Simulation summary

amorphous SiO<sub>2</sub> film surface with an areal OH density of 4.1/nm², tetrakis(dimethylamido)hafnium adsorbed on a full inhibitor layer of CF3COOH (bound by CF3COOH + OH* → C2O2F3* + H2O; 3.4 per nm²), 1.45 nm² cell by ωB97M-V//r²SCAN+rVV10 (remark: not checked against measurements; one patch of a glass that a learned potential made; the slab has a lower form) → molecular adsorption energy (negative if bound) -0.68 eV
Cl-terminated Si(100)-(2×1), one Cl per surface dimer atom, BCl3 adsorbed, 1.18 nm² cell by ωB97M-V//r²SCAN+rVV10 (remark: not checked against measurements) → molecular adsorption energy (negative if bound) -0.29 eV
amorphous TiO<sub>2</sub> film surface with an areal OH density of 4.1/nm², tricarbonyl(trimethylenemethane)ruthenium adsorbed on a full inhibitor layer of pyridine (bound by pyridine + H* → C5H6N*; 1.4 per nm²), less one molecule per cell,, 1.46 nm² cell by HSE06-D3(BJ)//r²SCAN+rVV10 (remark: not checked against measurements; one patch of a glass that a learned potential made) → molecular adsorption energy (negative if bound) -0.78 eV
clean tungsten (110) surface, trimethylaluminium adsorbed on a full inhibitor layer of bis(dimethylamino)dimethylsilane (bound by SiMe2(NMe2)2 → SiC4H12N* + C2H6N*; 1.3 per nm²), 1.48 nm² cell by optB88-vdW//r²SCAN+rVV10 (remark: not checked against measurements) → molecular adsorption energy (negative if bound) -0.59 eV
amorphous HfO2 with 6.7 OH per nm², diethyl disulfide adsorbed, 1.19 nm² cell by HSE06-D3(BJ)//r²SCAN+rVV10 (remark: not checked against measurements; one patch of a glass that a learned potential made) → molecular adsorption energy (negative if bound) -1.46 eV
amorphous Ta<sub>2</sub>O<sub>5</sub> film surface with an areal OH density of 4.7/nm², MoO2Cl2 adsorbed on a full inhibitor layer of (dimethylamino)trimethylsilane (bound by SiMe3(NMe2) + H* → SiC3H9* + C2H7N; 3.9 per nm²), less one molecule per cell,, 1.27 nm² cell by rev-vdW-DF2//r²SCAN+rVV10 (remark: not checked against measurements; one patch of a glass that a learned potential made; the slab has a lower form) → molecular adsorption energy (negative if bound) -0.61 eV
OH-passivated 4H-SiC(0001) (one Si–OH bond per topmost Si), butanethiol adsorbed, 0.98 nm² cell by rev-vdW-DF2//r²SCAN+rVV10 (remark: not checked against measurements; on the hexagonally stacked one of this polytype's two terraces) → molecular adsorption energy (negative if bound) -0.45 eV
clean ruthenium (0001) surface, triethylaluminium adsorbed on a full inhibitor layer of aniline (bound by aniline → C6H6N* + ½ H2; 1.9 per nm²), 1.57 nm² cell by rev-vdW-DF2//r²SCAN+rVV10 (remark: not checked against measurements) → molecular adsorption energy (negative if bound) -1.59 eV
amorphous Al<sub>2</sub>O<sub>3</sub> film surface with an areal OH density of 7.2/nm², Mo(CO)6 adsorbed on a full inhibitor layer of trichloro(propyl)silane (bound by Si(nPr)Cl3 + H* → SiC3H7Cl2* + HCl; 2.7 per nm²), less one molecule per cell,, 1.11 nm² cell by rev-vdW-DF2//r²SCAN+rVV10 (remark: not checked against measurements; one patch of a glass that a learned potential made; the slab has a lower form) → molecular adsorption energy (negative if bound) -0.67 eV
amorphous Si3N4 with 4.3 NH2 and 4.3 NH per nm², methoxo(methyl)bis(methylcyclopentadienyl)hafnium adsorbed on a full inhibitor layer of butanal (bound by butanal → C4H8O*; 0.9 per nm²), 1.16 nm² cell by rev-vdW-DF2//r²SCAN+rVV10 (remark: not checked against measurements; one patch of a glass that a learned potential made; the slab has a lower form) → molecular adsorption energy (negative if bound) -0.99 eV
clean molybdenum (110) surface, MoOCl4 adsorbed on a full inhibitor layer of aniline (bound by aniline → C6H6N* + ½ H2; 2.6 per nm²), less one molecule per cell,, 1.54 nm² cell by r²SCAN+rVV10 (remark: not checked against measurements) → molecular adsorption energy (negative if bound) -6.16 eV
pristine NiSi(010) in the Pnma setting, where b is the smallest lattice parameter, tricarbonyl(trimethylenemethane)ruthenium adsorbed on a full inhibitor layer of aniline (bound by aniline → C6H6N* + H*; 2.7 per nm²), 1.13 nm² cell by rev-vdW-DF2//r²SCAN+rVV10 (remark: not checked against measurements; the slab has a lower form) → molecular adsorption energy (negative if bound) -0.67 eV